r2SCAN+rVV10 gives the reaction Si-H* + Zr(NEtMe)4 → Si-Zr(NEtMe)3* + HNEtMe (ligand exchange on a hydrogen-ended surface) on Si(100)-(2×1):H (one H per dimer atom) (computational cell spanning 1.18 nm^2) (remark: not checked against measurements; crowded by its periodic images; the saddle covers only part of the step) an energy barrier relative to the adsorbed reactants of 0.49 eV, a ΔE‡ relative to separated reactants of -0.34 eV and an activation barrier for the reverse reaction, starting from the adsorbed products of 0.31 eV. rev-vdW-DF2//r2SCAN+rVV10 predicts that the reaction O-WF5* + MeNH2 → O-WF4(NHMe)* + HF (co-reactant's ligand exchange; following O-H* + WF6 → O-WF5* + HF; the grafted W is bonded to one O of the surface) on low-cristobalite SiO$_2$(101) carrying 4.9 single (Q³) SiOH groups per 100 Å² (computational cell spanning 1.63 nm^2) (remark: r2SCAN+rVV10 missed its lab check on barriers; a higher saddle may lie on the way) has an energy barrier relative to the adsorbed reactants of 0.94 eV, a ΔE‡ relative to separated reactants of 0.01 eV, a ΔE‡_rev (from an intermediate) of 0.88 eV and an overall barrier E$_b$ (biggest climb from any state to a downstream state, up to and including desorption) of 0.94 eV. ωB97M-V//r2SCAN+rVV10 predicts that the etch step (*N)2(*NH)SiF + HF(g) → (*N)(*NH)SiF2 + *NH (HF breaking the Si-N back bond (to *N)) on β-Si$_3$N$_4$(0001) with 6.0 × 10^14 cm⁻² NH$_2$ and 6.0 × 10^14 cm⁻² NH (in-plane supercell area: 1.50 nm2) (remark: r2SCAN+rVV10 missed its lab check on barriers) has an activation barrier relative to the adsorbed state of 1.26 eV, an energy of the transition state relative to the isolated reactants of 0.60 eV and a backward reaction barrier of 0.51 eV. HSE06-D3(BJ)//r2SCAN+rVV10 predicts that the reaction O-H* + O-Sn(NMe2)3* → (O)2Sn(NMe2)2* + HNMe2 (later ligand exchange; following O-H* + Sn(NMe2)4 → O-Sn(NMe2)3* + HNMe2; the grafted Sn is bonded to two O and one OH of the surface) on hydroxylated monoclinic HfO2(001), with 7.6 bridging OH per nm² (1.06 nm² cell) (remark: r2SCAN+rVV10 missed its lab check on barriers) has an activation energy of 0.41 eV, an activation barrier for the reverse reaction, starting from the adsorbed products of 1.12 eV and an overall barrier E$_b$ (biggest climb from any state to a downstream state, up to and including desorption) of 1.12 eV. RPBE//r2SCAN+rVV10 predicts that the reaction SiH2Cl* → SiH2* + Cl* (decomposition of an adsorbed fragment; the group's Cl moves to a surface Ge atom that is three or more bonds from its site, and its Si atom bonds to a surface Ge atom that is two bonds from its site) at the two atoms of one dimer (Ge-SiH2Cl and Ge-Cl) on otherwise clean Ge(001)-2×1, strained by −1.5% in its plane (2.48 nm² cell) (remark: r2SCAN+rVV10 missed its lab check on barriers; a state with two lone dangling bonds may have a lower, spin-polarized form; the reference surface relaxed to a lower form) has an activation energy of 1.23 eV and a backward reaction barrier of 0.55 eV. rev-vdW-DF2//r2SCAN+rVV10 predicts that the reaction O-H* + ZnMe2 → O-ZnMe* + CH4 (first ligand exchange) on hydroxylated α-Al$_2$O$_3$(0001) slab carrying 15.3 bridging OH groups per square nanometre (computational cell spanning 1.37 nm^2) (remark: r2SCAN+rVV10 missed its lab check on barriers) has an energy barrier relative to the adsorbed reactants of 0.75 eV, a ΔE‡ relative to separated reactants of 0.22 eV, an activation barrier for the reverse reaction, starting from the adsorbed products of 1.59 eV and an overall barrier E$_b$ (biggest climb from any state to a downstream state, up to and including desorption) of 0.75 eV. r2SCAN+rVV10 predicts that the reaction O-H* + WF6 → O-WF5* + HF (first ligand exchange) on OH/H-terminated Si$_{0.5}$Ge$_{0.5}$(100), OH on the dimer Si and H on the dimer Ge, alternating sides along the row (1.22 nm² simulation cell) (remark: this method missed its lab check on barriers; one random arrangement of the alloy) has an activation barrier relative to the adsorbed state of 0.64 eV, an apparent activation energy (TS relative to the separated reactants) of 0.02 eV, an E$_a$,rev (from adsorbed products) of 1.11 eV and a max(E$_j$ − E$_i$) over all states i and later states j of the reaction path, including the desorbed state of 0.64 eV. HSE06-D3(BJ)//r2SCAN+rVV10 predicts that the reaction PH2* → PH* + H* (decomposition of an adsorbed fragment; the group's H moves to a surface Si atom that is two bonds from its site) at the two atoms of one dimer (Si-PH2 and Si-H) on otherwise clean Si(001)-2×1 with one C atom substituted at the nearest equivalent top-layer site that is not bonded to the site (2.36 nm² simulation cell) (remark: r2SCAN+rVV10 missed its lab check on barriers; a bare dimer is flat rather than buckled in some state) has an activation energy of 1.07 eV and a backward reaction barrier of 0.77 eV.